Relaxed structures from a DFT study of Mn on Al's site at the Al core of the 90° Shockley partial in AlAs (F-43m)

They can include metastable forms and reference structures, such as a clean host or a free molecule. Learned potentials proposed many of the starting structures, and made any amorphous part.

The defect in the dipole's cell (Al287As288Mn, charge +1, net moment 5 μB), relaxed in r2SCAN:
576
Lattice="19.6482 -19.728 0.0167 22.0094 19.728 -0.0284 0 0 16.0645" pbc="T T T"
Al 18.009 -12.736 0.009
As 10.992 -10.268 0.024
As 17.98 -10.273 0.007
Al 20.302 -9.452 0.005
As 20.344 -6.99 0.005
As 27.23 -6.994 0.002
Al 22.661 -6.161 0.002
Al 29.54 -6.211 0.023
Al 8.611 -6.098 0.02
As 8.492 -3.656 0.028
As 22.797 -3.697 -0.001
As 29.607 -3.744 0.018
Al 3.821 -2.873 0.011
Al 18.21 -2.885 -0.002
As 3.487 -0.415 0.043
As 35.477 2.831 0.008
As 7.62 2.924 -0.005
As 21.185 2.871 -0.007
Al 16.671 3.74 -0.002
Al 23.518 3.713 -0.008
Al 37.804 3.706 -0.016
As 30.652 6.116 0.039
As 16.738 6.183 0.006
As 23.631 6.17 -0.001
Al 19.043 6.993 0
Al 25.963 6.987 0.005
Al 32.99 6.973 0.004
As 12.158 9.435 -0.008
As 19.063 9.446 0.006
As 25.999 9.449 0.001
Al 14.462 10.224 0.03
Al 21.366 10.278 -0.003
Al 28.327 10.277 0.012
As 21.326 12.739 -0.008
As 28.305 12.739 -0.003
Al 16.724 13.483 -0.003
Al 23.635 13.565 -0.011
As 23.517 16.027 -0.025
Al 18.888 16.828 -0.024
Al 7.982 0.481 0.077
Al 30.635 3.636 0.099
As 14.433 12.668 0.075
Al 31.924 -3.017 0.231
Al 14.074 0.604 0.169
As 32.479 -0.61 0.745
Al 11.492 0.645 1.527
As 34.782 -0.617 1.748
As 12.327 -3.641 1.918
As 28.848 -0.471 1.942
Al 24.363 0.43 1.933
As 10.966 2.992 1.946
As 16.984 -16.847 2.009
Al 19.297 -16.017 2.013
As 19.178 -13.561 2.013
As 26.061 -13.506 1.995
Al 14.482 -12.765 2.019
Al 21.486 -12.736 2.012
As 14.479 -10.286 2.014
As 21.454 -10.278 2.01
As 28.336 -10.261 2
Al 16.814 -9.453 2.017
Al 30.652 -9.515 2.012
Al 9.831 -9.396 2.033
Al 23.757 -9.446 2.01
As 30.645 -7.083 2.016
As 16.86 -6.983 2.021
As 23.791 -6.99 2.008
As 9.852 -6.906 2.019
Al 19.196 -6.166 2.014
Al 26.098 -6.18 2.006
Al 12.22 -6.089 1.982
As 5.016 -3.673 2.038
As 19.336 -3.701 2.017
As 26.198 -3.718 2
Al 35.153 -3.049 2.017
Al 14.698 -2.888 2.012
Al 21.673 -2.864 2.003
Al 28.504 -2.93 2.016
Al 7.347 -2.815 2.041
As 22.008 -0.412 1.983
Al 4.657 0.425 2.049
Al 17.497 0.411 2.014
Al 39.334 0.43 1.96
As 4.226 2.869 2
As 17.749 2.865 2.007
As 24.688 2.878 1.99
Al 34.2 3.587 2.02
Al 20.062 3.702 2.004
Al 27.057 3.683 2.001
Al 6.472 3.782 1.982
Al 13.243 3.82 2.008
As 27.14 6.15 2.008
As 34.151 6.081 2.002
As 13.297 6.245 2.009
As 20.171 6.16 2.009
Al 8.705 7.033 1.967
Al 15.61 6.994 2.019
Al 22.484 6.998 2.007
Al 29.487 6.963 2.05
As 15.614 9.434 2.033
As 29.517 9.446 2.02
As 22.52 9.459 2.007
Al 17.912 10.254 2.016
Al 24.839 10.287 2.007
As 17.871 12.707 2.016
As 24.812 12.751 2
Al 20.161 13.546 2.001
Al 27.135 13.589 2.002
As 20.041 16.006 1.985
Al 22.329 16.847 1.981
As 22.01 19.304 1.967
Al 32.936 -6.305 2.125
As 15.185 -0.444 2.065
As 7.036 -0.348 2.166
As 31.766 2.783 2.154
As 32.893 -3.869 2.267
Al 31.079 0.415 2.477
As 11.808 -0.422 3.731
Al 11.219 -2.828 3.925
As 38.126 -0.425 3.912
Al 27.697 0.418 3.897
Al 35.745 0.417 3.884
As 20.443 -16.855 4.021
Al 22.739 -16.022 4.026
As 15.681 -13.571 4.022
As 22.629 -13.567 4.021
Al 18.008 -12.743 4.02
Al 24.92 -12.73 4.019
As 10.994 -10.281 4.033
As 17.983 -10.282 4.02
As 24.884 -10.282 4.017
Al 20.304 -9.458 4.018
Al 27.184 -9.483 4.01
Al 13.326 -9.425 4.025
As 20.347 -6.996 4.017
As 27.186 -7.046 4.015
As 13.355 -6.946 4.015
Al 29.501 -6.334 4.024
Al 22.661 -6.163 4.015
Al 15.706 -6.137 4.032
Al 8.691 -6.018 4.027
As 29.494 -3.916 4.007
As 36.286 -3.773 4.047
As 22.79 -3.703 4.01
As 8.716 -3.499 4.028
Al 3.783 -2.88 4.028
Al 18.202 -2.867 4.03
Al 25.105 -2.876 4.005
As 3.446 -0.425 4.004
As 25.393 -0.42 3.976
Al 1.127 0.42 3.991
Al 20.893 0.421 4.016
As 28.21 2.84 4.032
As 14.329 2.874 3.983
As 21.198 2.872 4.008
As 35.456 2.858 4.007
As 7.559 3.019 4
Al 16.63 3.695 4.016
Al 23.531 3.71 4.001
Al 37.801 3.698 3.984
Al 9.846 3.814 3.988
As 16.723 6.15 4.023
As 23.645 6.173 4.009
As 9.854 6.251 3.966
Al 12.154 7.027 4.016
Al 19.028 6.974 4.017
Al 25.976 7 4.013
Al 32.991 6.959 4.018
As 19.055 9.429 4.019
As 12.151 9.46 4.018
As 26.023 9.472 4.011
Al 14.467 10.211 4.049
Al 21.357 10.267 4.015
Al 28.356 10.317 4.019
As 21.316 12.727 4.009
As 28.364 12.803 4.006
Al 16.725 13.498 4.032
Al 23.623 13.554 4.005
As 23.491 16.012 3.996
Al 18.884 16.849 3.984
As 15.833 -3.665 4.054
As 18.538 -0.414 4.063
Al 14.082 0.412 4.07
Al 30.621 3.628 4.15
As 30.647 6.108 4.082
As 14.45 12.645 4.091
Al 31.704 -3.041 4.269
Al 8.031 0.616 4.263
As 31.187 -0.623 4.803
Al 10.345 0.613 5.387
As 28.874 -0.617 5.778
As 34.812 -0.482 5.924
Al 39.305 0.418 5.933
As 10.982 2.939 5.942
As 16.961 -16.858 6.023
Al 19.281 -16.028 6.029
As 19.168 -13.57 6.031
As 26.06 -13.519 6.038
Al 14.518 -12.733 6.034
Al 21.478 -12.745 6.03
As 14.5 -10.267 6.029
As 21.446 -10.287 6.029
As 28.336 -10.262 6.018
Al 23.749 -9.456 6.024
Al 30.647 -9.495 6.044
Al 9.833 -9.41 6.041
Al 16.831 -9.448 6.029
As 16.877 -6.985 6.026
As 23.777 -7.003 6.025
As 9.845 -6.917 6.036
Al 19.209 -6.166 6.027
Al 26.084 -6.208 6.025
Al 12.196 -6.078 6.026
As 26.16 -3.758 6.021
As 5.01 -3.708 6.021
As 19.352 -3.705 6.027
As 12.253 -3.584 6.039
Al 28.469 -3.037 6.004
Al 21.684 -2.866 6.023
Al 35.128 -2.945 6.036
Al 7.326 -2.825 6.018
As 22.013 -0.415 6.022
Al 24.339 0.442 6.001
As 4.214 2.873 6.022
As 17.745 2.861 6.023
As 24.671 2.888 6.018
Al 13.265 3.741 5.995
Al 20.061 3.694 6.017
Al 27.027 3.705 6.017
Al 6.478 3.763 6.028
As 13.291 6.188 6.005
As 20.172 6.155 6.023
As 27.13 6.167 6.028
As 34.199 6.158 6.025
Al 8.707 7.025 5.983
Al 15.596 6.977 6.033
Al 22.485 6.989 6.018
As 22.519 9.45 6.02
As 29.512 9.461 6.035
Al 17.911 10.238 6.028
Al 24.838 10.274 6.019
As 17.878 12.688 6.028
As 24.803 12.736 6.011
Al 20.161 13.55 6.015
Al 27.124 13.563 6.007
As 20.036 16.013 5.998
Al 22.325 16.852 6
As 22.009 19.312 5.968
As 30.642 -7.059 6.053
Al 32.945 -6.297 6.11
Al 14.666 -2.812 6.066
As 6.74 -0.422 6.085
Al 4.471 0.412 6.051
Al 17.369 0.415 6.076
Al 34.278 3.696 6.05
Al 29.474 6.983 6.065
As 15.61 9.422 6.053
As 32.91 -3.857 6.197
As 14.985 -0.358 6.196
As 31.944 2.834 6.173
Al 32.598 0.456 6.487
As 10.21 -0.416 7.669
Al 10.841 -2.8 7.939
As 25.551 -0.413 7.949
Al 27.936 0.424 7.913
Al 35.967 0.397 7.887
Al 9.874 3.788 7.939
As 20.436 -16.858 8.04
Al 22.732 -16.023 8.04
As 15.685 -13.568 8.043
As 22.633 -13.563 8.039
Al 18.01 -12.74 8.042
Al 24.919 -12.7 8.033
As 17.984 -10.278 8.04
As 24.899 -10.251 8.034
Al 20.304 -9.454 8.037
Al 13.328 -9.434 8.036
Al 27.205 -9.445 8.025
As 13.37 -6.957 8.017
As 20.348 -6.991 8.037
As 27.23 -6.993 8.034
Al 15.721 -6.158 8.034
Al 22.664 -6.159 8.034
Al 8.617 -6.138 8.047
As 36.277 -3.798 8.025
As 8.521 -3.679 8.043
As 15.855 -3.697 8.031
As 22.803 -3.695 8.031
As 29.607 -3.744 8.05
Al 3.817 -2.875 8.037
Al 18.214 -2.877 8.035
Al 25.121 -2.861 8.023
As 18.558 -0.429 8.037
As 38.271 -0.436 7.975
Al 1.1 0.414 8.041
Al 7.928 0.405 8.032
Al 20.883 0.422 8.019
As 35.476 2.829 8.042
As 7.63 2.877 7.999
As 21.19 2.873 8.029
As 28.24 2.862 8.004
As 14.405 3.01 8.018
Al 23.521 3.714 8.026
Al 37.804 3.701 8.018
Al 16.689 3.759 8.031
As 9.851 6.226 7.979
As 16.754 6.199 8.039
As 23.634 6.171 8.032
Al 12.158 6.996 8.009
Al 19.052 7.003 8.033
Al 25.965 6.988 8.037
Al 32.991 6.969 8.036
As 12.155 9.432 8.021
As 19.068 9.453 8.039
As 26.001 9.451 8.033
Al 21.37 10.282 8.029
Al 28.33 10.275 8.044
As 21.325 12.741 8.024
As 28.303 12.74 8.025
Al 16.723 13.483 8.03
Al 23.634 13.563 8.02
As 23.514 16.022 8.007
Al 18.884 16.827 8.009
As 10.992 -10.271 8.055
Al 29.539 -6.211 8.054
As 3.438 -0.425 8.092
Al 30.635 3.635 8.131
As 30.652 6.116 8.071
Al 14.459 10.222 8.061
As 14.431 12.667 8.107
Al 31.924 -3.018 8.263
Al 13.962 0.614 8.285
As 32.48 -0.61 8.776
Al 11.621 0.633 9.361
As 34.782 -0.618 9.782
As 12.253 -3.567 9.896
As 10.973 2.96 9.932
As 16.983 -16.849 10.046
Al 19.295 -16.017 10.049
As 19.177 -13.562 10.048
As 26.069 -13.53 10.025
Al 21.485 -12.736 10.045
As 14.482 -10.292 10.043
As 21.454 -10.278 10.044
As 28.335 -10.264 10.027
Al 16.817 -9.458 10.047
Al 30.652 -9.516 10.041
Al 23.758 -9.445 10.043
As 30.644 -7.084 10.048
As 16.866 -6.989 10.049
As 23.792 -6.989 10.041
Al 19.201 -6.168 10.045
Al 26.099 -6.179 10.039
Al 12.197 -6.065 9.995
As 19.347 -3.704 10.043
As 26.2 -3.718 10.033
Al 21.681 -2.862 10.033
Al 28.505 -2.93 10.049
Al 14.7 -2.839 10.021
As 28.847 -0.471 9.973
As 22.018 -0.41 10.017
Al 24.369 0.431 9.966
Al 39.329 0.429 10.003
As 4.233 2.868 10.029
As 17.758 2.865 10.041
As 24.691 2.879 10.025
Al 20.065 3.703 10.042
Al 27.059 3.684 10.035
Al 6.493 3.751 9.977
Al 13.239 3.817 9.99
As 34.15 6.08 10.036
As 13.297 6.246 10.034
As 20.175 6.161 10.042
As 27.14 6.151 10.042
Al 8.708 7.029 9.98
Al 15.608 6.996 10.045
Al 22.486 6.998 10.041
As 22.522 9.46 10.039
Al 17.912 10.255 10.047
Al 24.841 10.286 10.04
As 17.871 12.708 10.048
As 24.812 12.75 10.032
Al 20.161 13.547 10.034
Al 27.135 13.581 10.037
As 20.039 16.005 10.018
Al 22.327 16.846 10.012
As 22.003 19.302 10.021
Al 14.482 -12.77 10.05
Al 9.834 -9.406 10.067
As 9.847 -6.913 10.055
As 5.031 -3.68 10.055
Al 35.151 -3.049 10.05
Al 7.365 -2.838 10.092
As 15.219 -0.429 10.114
Al 4.626 0.422 10.073
Al 17.51 0.406 10.075
Al 34.199 3.586 10.053
Al 29.487 6.962 10.083
As 15.615 9.437 10.064
As 29.517 9.447 10.054
Al 32.935 -6.305 10.156
As 7.017 -0.376 10.164
As 31.765 2.783 10.187
As 32.892 -3.87 10.3
Al 31.079 0.414 10.508
As 11.634 -0.367 11.712
Al 27.699 0.419 11.93
Al 35.742 0.417 11.918
Al 9.884 3.835 11.939
Al 24.925 -12.735 12.042
As 24.886 -10.286 12.047
Al 27.186 -9.486 12.04
Al 13.323 -9.417 12.041
As 20.348 -6.997 12.05
As 27.186 -7.048 12.048
As 13.351 -6.935 12.018
Al 22.661 -6.162 12.047
As 29.493 -3.916 12.04
As 15.837 -3.673 12.049
As 22.791 -3.703 12.043
Al 18.205 -2.869 12.046
Al 25.107 -2.876 12.038
Al 11.195 -2.805 11.984
As 25.396 -0.42 12.009
As 38.121 -0.426 11.951
Al 1.141 0.422 12.035
As 14.307 2.873 11.991
As 21.201 2.873 12.046
As 35.455 2.858 12.04
As 7.599 3.025 12.027
Al 16.617 3.689 12.035
Al 23.533 3.711 12.037
Al 37.8 3.698 12.018
As 23.646 6.174 12.044
As 9.855 6.264 11.987
Al 12.159 7.033 12.035
Al 19.024 6.972 12.046
Al 25.977 7 12.047
As 12.151 9.465 12.049
As 26.022 9.471 12.045
Al 21.357 10.268 12.047
As 21.319 12.728 12.041
As 28.36 12.8 12.042
Al 23.626 13.555 12.037
As 23.498 16.014 12.021
Al 18.884 16.849 12.017
As 20.452 -16.854 12.055
Al 22.748 -16.02 12.055
As 15.681 -13.571 12.055
As 22.632 -13.567 12.053
Al 18.007 -12.743 12.054
As 10.993 -10.278 12.07
As 17.983 -10.282 12.053
Al 20.303 -9.458 12.051
Al 29.501 -6.335 12.056
Al 15.706 -6.14 12.053
Al 8.69 -6.036 12.073
As 36.286 -3.773 12.08
As 8.711 -3.521 12.074
Al 3.794 -2.883 12.052
As 3.474 -0.424 12.057
As 18.572 -0.421 12.102
Al 13.998 0.415 12.053
Al 20.915 0.421 12.056
As 28.211 2.841 12.065
As 16.717 6.146 12.051
As 30.648 6.109 12.115
Al 32.992 6.96 12.052
As 19.054 9.428 12.05
Al 14.468 10.213 12.079
Al 28.355 10.314 12.056
As 14.45 12.647 12.124
Al 16.725 13.499 12.065
Al 7.942 0.628 12.213
Al 30.622 3.629 12.183
Al 31.703 -3.042 12.302
As 31.187 -0.623 12.835
Al 10.492 0.687 13.581
As 28.875 -0.617 13.811
Al 12.21 -6.063 14.038
As 5.004 -3.696 14.049
As 12.302 -3.602 14.015
Al 28.468 -3.037 14.037
As 34.808 -0.482 13.957
Al 24.347 0.441 14.037
Al 39.309 0.42 13.967
As 4.235 2.879 14.05
As 17.726 2.86 14.05
As 10.959 3.033 13.963
Al 20.052 3.693 14.048
Al 13.269 3.763 13.995
As 13.29 6.202 14.036
Al 8.714 7.027 14.014
As 24.806 12.74 14.044
Al 20.163 13.551 14.047
Al 27.129 13.569 14.048
As 20.042 16.014 14.028
Al 22.332 16.853 14.03
As 22.016 19.313 14.003
As 16.965 -16.855 14.055
Al 19.285 -16.026 14.06
As 19.168 -13.568 14.064
As 26.068 -13.513 14.063
Al 14.516 -12.726 14.063
Al 21.479 -12.744 14.062
As 14.495 -10.259 14.051
As 21.445 -10.285 14.061
As 28.339 -10.262 14.051
Al 23.749 -9.456 14.053
Al 30.65 -9.494 14.077
Al 9.833 -9.398 14.078
Al 16.828 -9.445 14.059
As 30.643 -7.058 14.086
As 16.873 -6.984 14.054
As 23.776 -7.003 14.057
As 9.852 -6.906 14.08
Al 32.945 -6.296 14.143
Al 19.206 -6.167 14.057
Al 26.084 -6.21 14.057
As 26.159 -3.759 14.054
As 19.347 -3.707 14.053
Al 7.337 -2.866 14.08
Al 14.666 -2.86 14.064
Al 21.682 -2.868 14.053
Al 35.128 -2.945 14.069
As 6.875 -0.414 14.142
As 22.026 -0.419 14.06
Al 4.549 0.427 14.077
Al 17.373 0.413 14.085
As 24.674 2.888 14.052
Al 27.029 3.706 14.051
Al 34.277 3.698 14.083
Al 6.493 3.773 14.067
As 20.166 6.154 14.054
As 27.131 6.168 14.061
As 34.198 6.16 14.058
Al 15.599 6.981 14.06
Al 22.482 6.989 14.051
Al 29.476 6.986 14.098
As 15.611 9.424 14.085
As 22.518 9.45 14.053
As 29.514 9.463 14.07
Al 17.912 10.239 14.06
Al 24.838 10.276 14.052
As 17.88 12.688 14.06
As 32.911 -3.857 14.23
As 14.968 -0.387 14.157
As 31.944 2.835 14.206
Al 32.596 0.457 14.52
As 10.264 -0.386 15.775
Al 27.938 0.423 15.947
Al 35.966 0.398 15.917
As 13.37 -6.961 16.041
Mn 10.904 -2.854 16.006
As 25.554 -0.416 15.985
As 38.27 -0.437 16.003
Al 20.881 0.42 16.045
As 28.241 2.862 16.037
Al 9.865 3.815 16.003
As 9.853 6.244 16.024
Al 12.162 7.002 16.049
As 20.445 -16.857 16.067
Al 22.74 -16.021 16.074
As 15.683 -13.562 16.074
As 22.636 -13.562 16.068
Al 24.92 -12.694 16.062
As 24.899 -10.247 16.062
Al 13.329 -9.43 16.064
Al 27.207 -9.446 16.059
Al 15.716 -6.158 16.064
As 36.28 -3.797 16.056
As 15.854 -3.697 16.059
Al 25.117 -2.862 16.056
As 18.551 -0.434 16.054
Al 1.132 0.417 16.06
As 14.348 3.01 16.054
